DFT results

AlCl3 adsorbed on the Al-terminated Al3Ti(110) surface pre-covered by 17.9 Ti nm⁻², A = 1.4 nm² by RPBE//rev-vdW-DF2 (remark: the same calculation in rev-vdW-DF2 missed its lab check on clean surfaces; the surface itself rearranges; the program warned about an electronic state; an adsorbed state may be short-lived; it may split as it lands) -> E_ads (negative if bound) -2.57 eV, change in E_ads with respect to the pristine surface (positive = less strongly bound) -1.35 eV
Ti(CH3)2Cp2 adsorbed on Si-terminated C54-TiSi2(111) precovered with 7.7 CH3 per nm², A = 1.82 nm² by RPBE//rev-vdW-DF2 (remark: the same calculation in rev-vdW-DF2 missed its lab check on clean surfaces; the surface itself rearranges) -> E_ads (negative if bound) 0.48 eV, change in E_ads with respect to the pristine surface (positive = less strongly bound) 0.12 eV
O3 adsorbed on Ru(0001) precovered with 4.9 C2H5 per nm², 1.02 nm² cell by rev-vdW-DF2 (remark: this method missed its lab check on clean surfaces; includes a transfer of charge that depends on the cell, and is probably overstated; an adsorbed state may be short-lived; only a state on top of the layer, and a chemisorbed one may have been missed; it may split as it lands; the layer has a lower arrangement that the search missed; the search may have missed a lower arrangement of the layer) -> E_ads (negative if bound) -1.09 eV
hexafluoroacetylacetone (enol) adsorbed on Si(111), with one CH3 on each top Si atom, associative (non-dissociative) adsorption at 0.87 nm⁻² by RPBE-D3//r2SCAN+rVV10 (remark: not checked against measurements) -> adsorption energy E_ads (negative = exothermic) -0.34 eV
NH2 adsorbed on hydroxylated rutile SnO2(110), with 4.7 terminal OH and 4.7 bridging OH per nm², coverage 0.78 per nm², intact by rev-vdW-DF2//r2SCAN+rVV10 (remark: not checked against measurements; depends on the slab's thickness; at best metastable, as a reacted form is lower in r2SCAN+rVV10) -> adsorption energy E_ads (negative = exothermic) -0.47 eV
CH3CH(CH3)OH adsorbed on the Mo(110) surface precovered with 10.7 × 10^14 O atoms/cm², A = 1.12 nm² by rev-vdW-DF2 (remark: this method missed its lab check on clean surfaces; the layer has a lower arrangement that the search missed) -> E_ads (negative if bound) -1.33 eV
AlH2(acac)* on Co(0001), acac: acetylacetonate by optB88-vdW//rev-vdW-DF2 (remark: the same calculation in rev-vdW-DF2 missed its lab check; some starts fell apart, so it may be short-lived) -> E_ads (negative if bound) -1.83 eV, energy of formation from Al(s), CH4(g), H2O(g) and H2(g) 2.06 eV
Ru(EtCp)2 adsorbed on hydroxylated monoclinic HfO2(-111), with 2.3 terminal OH, 2.3 bridging OH and 2.3 H2O per nm², associative (non-dissociative) adsorption at 0.76 nm⁻² by HSE06-D3//r2SCAN+rVV10 (remark: not checked against measurements) -> adsorption energy E_ads (negative = exothermic) -1.02 eV